[DFT (PBEsol)] AlNiAgTi (F-43m): frequency of the lowest Γ-point optical mode (negative values denote imaginary frequencies) = 107.0 1/cm, λep = 0.438, electron mean free path λ (300 K) = 3.419 nm
[hybrid DFT (HSE06)] CaNaCs2F6 (Fm-3m), under 6 GPa: frequency of the lowest Γ-point optical mode (negative values denote imaginary frequencies) = 36.21 1/cm
[hybrid DFT (HSE06)] CrMoV2 (F-43m), (001)-plane biaxial strain: +3%: frequency of the lowest Γ-point optical mode (negative values denote imaginary frequencies) = 225.1 1/cm
[hybrid DFT (HSE06)] Al2PAsO8 (Cmmm), +2.4% shear strain between [001] and [100]: frequency of the lowest Γ-point optical mode (negative values denote imaginary frequencies) = 193.5 1/cm
[BEEF-vdW] InAuO2 (R-3m): frequency of the lowest Γ-point optical mode (negative values denote imaginary frequencies) = 89.75 1/cm
[DFT (PBEsol)] ordered Mg0.75Zn0.25S (Cmmm): frequency of the lowest Γ-point optical mode (negative values denote imaginary frequencies) = 85.73 1/cm, average lattice thermal conductivity at room temperature = 3.274 W m⁻¹ K⁻¹, lattice thermal conductivity (κxx + κyy + κzz)/3 at room temperature with one isotope per element = 3.304 W m⁻¹ K⁻¹
[DFT (r2SCAN)] Sn3CdZnO8 (Cm): frequency of the lowest Γ-point optical mode (negative values denote imaginary frequencies) = 101.2 1/cm, average high-frequency dielectric constant = 3.950, directionally averaged long-wavelength refractive index = 1.987
[HSEsol] PbCoRuO6 (P312) (remark: doubtful): frequency of the lowest Γ-point optical mode (negative values denote imaginary frequencies) = 116.7 1/cm
[DFT (LDA)] Sc4SnS7 (P-3m1): frequency of the lowest Γ-point optical mode (negative values denote imaginary frequencies) = 22.68 1/cm
[hybrid DFT (HSE06)] V3PdN (Pm-3m): frequency of the lowest Γ-point optical mode (negative values denote imaginary frequencies) = 159.9 1/cm
[DFT (PBEsol)] AlCu2BSe4 (I-4): frequency of the lowest Γ-point optical mode (negative values denote imaginary frequencies) = 65.66 1/cm, average high-frequency dielectric constant = 9.118, average lattice thermal conductivity at room temperature = 5.461 W m⁻¹ K⁻¹, κ_lat ⊥ c at room temperature = 5.329 W m⁻¹ K⁻¹, phonon thermal conductivity along the c-axis at room temperature = 5.723 W m⁻¹ K⁻¹, lattice thermal conductivity (κxx + κyy + κzz)/3 at room temperature with one isotope per element = 5.559 W m⁻¹ K⁻¹
[DFT (PBEsol)] MgNb2Ni3 (P4/mmm): frequency of the lowest Γ-point optical mode (negative values denote imaginary frequencies) = 96.78 1/cm